[r²SCAN] Gd2ThC2I in P-3m1, No. 164: weighted surface energy of the Wulff shape = 0.61 J/m², Wulff shape flatness = 2.26, elongation of the crystal's equilibrium form = 1, formation energy of a 5 nm nanoparticle = -0.620 eV/atom
[r²SCAN] neodymium phosphate in C222, No. 21: weighted surface energy of the Wulff shape = 0.71 J/m², fraction of the Wulff shape covered by the predominant {hkl} family = 40 %, Wulff shape flatness = 1.06, formation energy of a 5 nm nanoparticle = -3.109 eV/atom
[r²SCAN] BaAlO(BO3) in C2/c: weighted surface energy of the Wulff shape = 0.49 J/m², fraction of the Wulff shape covered by the predominant {hkl} family = 45 %, Wulff shape flatness = 1.59, sphericity of the Wulff shape = 0.74, formation energy of a 5 nm nanoparticle = -3.031 eV/atom
[r²SCAN] LiLu2CCl2 in P-3m1, face: (0 0 1): weighted surface energy of the Wulff shape = 0.61 J/m², fraction of the Wulff shape covered by the predominant {hkl} family = 53 %, Wulff shape flatness = 1.84, elongation of the crystal's equilibrium form = 1, formation energy of a 5 nm nanoparticle = -1.450 eV/atom